At the MACE-MPA-0+D3(BJ) (machine-learned potential) level, ordered GaSe0.5S0.5 (space group P6_3mc, #186) ((0001) biaxial strain, ε = +1.5%) shows a volume of 24.1 A^3/atom.